{"compound": "OH-covered monoclinic HfO₂(1̄11) (2.3 terminal OH nm⁻², 2.3 bridging OH nm⁻²)", "system": "those unreacted O-H bonds that were held in place (4 per cell) around the step OH* + CF3COOH → O2CCF3* + H2O, 1.3 nm² cell", "method": "finite-field PBEsol", "remark": "not checked against measurements; the product may have lower forms; each bond is taken as a local mode", "combined infrared band strength of their stretches following the step, for polarisation normal to the surface [km/mol]": 92}
{"compound": "amorphous InGaZnO₄ with 6.9 OH/nm²", "system": "those unreacted O-H bonds that were held in place (5 per cell) around the step O-H* + SiH3(NiPr2) → O-SiH3* + HNiPr2, 1.2 nm² cell", "method": "finite-field PBEsol", "remark": "not checked against measurements; one small patch, and a learned potential made the glass; the product may have lower forms; each bond is taken as a local mode", "combined infrared band strength of their stretches following the step, for polarisation normal to the surface [km/mol]": 61}
{"compound": "OH-terminated α-Al₂O₃(0001) with 15.3 bridging OH nm⁻²", "system": "those unreacted O-H bonds that were held in place (18 per cell) around the step O-H* + SiH2Cl2 → O-SiH2Cl* + HCl, 1.4 nm² cell", "method": "finite-field PBEsol", "remark": "not checked against measurements; each bond is taken as a local mode", "total integrated IR intensity of their stretching bands before the step (out-of-plane polarization) [km/mol]": 96}
{"compound": "otherwise H-terminated Si(111)", "system": "those unreacted Si-H bonds that were held in place (5 per cell) around the step SiH2Cl2(g) → SiHCl2* + H* (at two neighbouring top atoms (bare Si and bare Si)), 1.2 nm² cell", "method": "finite-field PBEsol", "remark": "not checked against measurements; each bond is taken as a local mode", "total integrated IR intensity of their stretching bands before the step (out-of-plane polarization) [km/mol]": 53}